DFT results

carbon-doped GaP (F-43m) with a dopant concentration of 3.9×10²⁰ atoms/cm³ (1.56% of the gallium replaced), periodically repeated neutral dopants, lattice constants fixed at the undoped r2SCAN values, no SOC; LAK on r²SCAN geometries (remark: not checked against measurements); C contribution to the conduction band minimum 5.0 %; CBM spin splitting (minority − majority) 0.010 eV